First-principles data

MnAlCl5 (C2/c, #15) was studied in r2SCAN+U+rVV10, where its effective mass of electrons equals 1.70 m₀. Cu2ZrSeS2 (C2/m) was studied in r²SCAN, where its effective mass of electrons equals 0.85 m₀. LaTiSbO6 (P-31c) was studied in r²SCAN, where its effective mass of electrons equals 1.70 m₀. Within r2SCAN+U, CaMg14CrO16 (Pmmm, #47) is found to have an effective mass of electrons of 2.30 m₀. Within r2SCAN+U, Na6NiO4 (Cc) is found to have an effective mass of electrons of 0.36 m₀. Within r2SCAN+rVV10, YICl2 (C2/m, #12) is found to have an effective mass of electrons of 1.00 m₀. Within r²SCAN, Lu2S3 (Pnma) is found to have an effective mass of electrons of 0.44 m₀. Within r²SCAN, α-AgCuPO4 is found to have an effective mass of electrons of 29.00 m₀.